MS2 gives 1T-PtSSe (remark: doubtful) a near-Fermi-level density of states (DOS, window half-width ≈ 0.2 eV) of 0.100 states/eV per atom.
GGA-PBE predicts that a (110) slab of Fe₂CoPd (space group P4/mmm) (film 5.8 angstroms in thickness) has a magnetic moment of 1.98 Bohr magnetons per atom.
GGA-PBEsol predicts that a manganese substitutional on copper in CuBiOTe (space group P4/nmm) (1 of 8 replaced) has a lattice parameter a of 4.006 angstrom, a unit-cell parameter c of 9.592 angstrom, an avg. dopant–NN distance (8 neighbors) of 2.762 angstrom and a relative change in volume per atom of 1.056 %.
LDA gives a 2D sheet of PdSeO₃ (space group P2₁/m) (number of layers: 1) (remark: doubtful: it includes the strain energy of another functional's geometry) a cleaving energy of 0.37 J/m2.
r²SCAN gives a neutral Mo vacancy in a sheet of MoW2S6 (36-atom cell) an electron affinity χ of 5.47 eV.
GGA-PBE predicts that ScFeO₃ (space group R32) (remark: not the ground state) has an enthalpy of formation of -2.29 eV per atom.
r²SCAN predicts that a neutral vacancy on the oxygen sublattice (site 4 of 8) in Ti₃GeO₈ (space group Cm) (simulation box of 36 atoms) has a mean outward displacement of first-shell atoms from the defect site of 0.061 angstrom and a largest host-atom relaxation distance of 0.499 angstrom.
GGA-PBEsol predicts that neutral antisite platinum on the silicon sublattice in alpha-Pt₂Si (supercell size: 24 atoms, chemical potential limit: Si-rich) has a ΔEf of 4.97 eV.
r²SCAN+rVV10 predicts that neutral antisite tellurium on the selenium sublattice (next to 3 Mo) in TaMoSe₂Te₂ (space group P3m1) (simulation box of 24 atoms) has a near-Fermi-level density of states (DOS, window half-width ≈ 0.4 eV) of 0.413 states/eV per atom.
PBE+D3(BJ) predicts that a 2D sheet of WSSe (space group R3m) (N = 4 layers) has a mean nearest-neighbour distance of 2.453 angstrom, a thickness d from the bottommost to the topmost atom of 22.05 angstrom and a mean interlayer spacing ⟨d⟩ of 6.263 angstrom.
r²SCAN gives NbRuAl₂ (space group I4̄m2) a near-Fermi-level density of states (DOS, window half-width ≈ 0.4 eV) of 0.477 states/eV per atom.
MEAM (force field) predicts that a (110) slab of β-Co (film 7.3 angstroms in thickness) has a surface energy per unit area of 2.25 J/m2. As measured, Co (Fm-3m) has a mean surface energy of 2.282 J/m² (high temperature, near melting point).
r²SCAN+rVV10 predicts that a neutral Al vacancy (site 3 of 3) in Na7Al3O8 (space group P-1) (36-atom cell) has a total magnetic moment per cell of 3 μ_B and a maximum site-projected spin moment of 0.834 μ_B.
LAK predicts that a 2D sheet of InBiBr₆ has a calculated energy band gap of 3.64 eV.
SCAN gives TaWSi₄ (space group F222) a calculated energy band gap of 0.00 eV.
LDA predicts that Co₃NiSi₈ (space group Cmmm) has a near-Fermi-level density of states (DOS, window half-width ≈ 0.4 eV) of 0.272 states/eV per atom.
PBE0@PBE predicts that a (010) slab of SnSiO₄ (space group Cmmm) (film 6.5 angstroms in thickness) has a calculated energy band gap of 3.91 eV.
GGA-PBE gives a (010) slab of Nb₂S₅ (space group Pmmn) (film 7.5 angstroms in thickness) (remark: doubtful: it includes the strain energy of another functional's geometry) a surface energy per unit area of 0.31 J/m2.
GGA-PBEsol gives a (111) slab of bcc Fe (film 11.3 angstroms in thickness) a near-Fermi-level density of states (DOS, window half-width ≈ 0.2 eV) of 1.148 states/eV per atom, a spin polarization near the Fermi level of 19.10 % and a maximum site-projected spin moment of 2.741 μ_B.
GGA-PBEsol gives a thin film exposing the (101̄0) face of AlN (~8 Å thick, outermost Al replaced by Sc) a VBM depth below vacuum of 3.67 eV.
GGA-PBEsol gives the (010) surface of InAlGa2S6 (space group Cm) (3.7 Å film) a calculated min. direct gap of 1.421 eV.
r²SCAN predicts that BaCaH4Ge2O8 (space group I-4) (remark: doubtful: the cell and its end members may not have kept one structure) has an alloy formation enthalpy from the I4̄2d parent compounds BaH₂GeO₄ and CaH₂GeO₄ of 26.18 meV per atom.
MACE-MPA-0 (machine-learned potential) predicts that Al₂Ga₂CO₄ (space group Cc) has a G_Hill of 48.94 GPa, a VRH-averaged elastic modulus E of 125.4 GPa, a highest Γ-point phonon frequency of the simulation cell of 763.5 cm⁻¹, an alloy formation enthalpy from the Cmc21 parent compounds Al₄CO₄ and Ga₄CO₄ of -9.990 meV per atom, a VRH Poisson's ratio of 0.281 and a vL (polycrystal) of 6.543 km/s.
GGA-PBE predicts that a (100) slab of BaAl₄ (space group I4/mmm) (film 6.8 angstroms in thickness) has a work function of 3.62 eV.